Calculated properties

Stillinger-Weber (force field) predicts that CdZnSe2 [No. 115] has a volume of 25.1 Å³ per atom. r2SCAN+rVV10 gives Sn4Ge7Si [No. 156] (-1.6% equibiaxial strain in (0001)) a theoretical band gap of 0.00 eV. SevenNet-l3i5 (machine-learned potential) predicts that ZnSnO3 [No. 155] has an elastic constant C44 of 45.04 GPa, a Poisson's ratio (Hill average) of 0.355, a longitudinal speed of sound in a polycrystal of 5.776 km/s, a transverse speed of sound in a polycrystal of 2.740 km/s and an elastic Debye temperature of 401.9 K. PBEsol+D3(BJ) predicts that CsRbAu2 [No. 123] (remark: doubtful: it includes the strain energy of another functional's geometry) has a formation energy of -0.04 eV per atom. r2SCAN predicts that CoCuAl2 [No. 160] has a density of states within about 0.2 eV of the Fermi level of 0.378 states/eV per atom, a mean Fermi velocity of 5.401 10⁵ m/s, a spin polarisation near the Fermi level of -4.85 % and a largest spin moment on one atom of 1.600 μB. PBEsol+D3 predicts that an atomically thin sheet of GeSnI4 has a theoretical smallest direct gap of 2.371 eV. PBEsol gives InGaAl2Se6 [No. 6] ([001]–[010] shear strain: +3%) a mean distance to the nearest neighbour of 2.398 Å, a shortest distance from Se to its first shell of neighbours of 2.327 Å and a longest distance from Se to its first shell of neighbours of 2.625 Å. Experiment gives TiO2 (P42/mnm) a = 4.594, c = 2.959 Å (rutile) and a density of 4.2 g/cm³ (rutile, 293 K). PBEsol gives rutile (TiO2) a lattice constant a of 4.598 Å, a lattice constant c of 2.946 Å, a density of 4.257 g/cm³, a mean distance to the nearest neighbour of 1.947 Å, a shortest distance from Ti to its first shell of neighbours of 1.947 Å and a longest distance from Ti to its first shell of neighbours of 1.979 Å.